DFT results

r²SCAN with a full core hole predicts that an O atom (neighbours Ga at 1.86 Å (which has 5 O), Ga at 1.88 Å (4 O), In at 2.31 Å (4 O), In at 2.42 Å (6 O); 3.77 Å from the defect) at an O vacancy (charge 0; the missing O was bonded to 3 In and 1 Zn; nearest metals In at 1.7 Å, Zn at 1.7 Å, In at 2.3 Å, In at 2.6 Å and Ga at 3.6 Å) in amorphous InGaZnO<sub>4</sub> (1 eV broadening, energy scale calibrated to ZnO's measured peak) (remark: such values missed their lab check; a learned potential made the glass) has an onset of the O K-edge absorption (where the cross-section reaches 0.25 Mb) of 532.48 eV, a centroid of the O K-edge absorption (over 528 to 548 eV) of 538.74 eV, a peak energy of the O K-edge absorption (1st of 2 peaks) of 534.5 eV and a peak energy of the O K-edge absorption (2nd of 2 peaks) of 539.7 eV.